When a vacancy of B next to interstitial H in BN [F-43m] (charge -1, spin 1/2, about Cs symmetry) is calculated with PBEsol on HSE06 geometries, the net spin on all the B atoms is 0.02 electrons, the net spin on all the H atoms is 0.02 electrons and the net spin on all the N atoms is 0.96 electrons.